Simulation summary

Compound, Case, Method, "Nearest-neighbour Sn–Se distance, charge state +1 [Å]", "Sn displacement from the ideal lattice site, charge state +1 [Å]", "Nearest-neighbour Sn–Se distance, charge state -1 [Å]", "Sn displacement from the ideal lattice site, charge state -1 [Å]", "Nearest-neighbour Sn–Se distance, charge state -2 [Å]", "Sn displacement from the ideal lattice site, charge state -2 [Å]"
2H-tungsten(IV) selenide, Sn substituting for W (Sn_W), r2SCAN+rVV10, 2.64, 0.11, 2.61, 0.17, 2.62, 0.05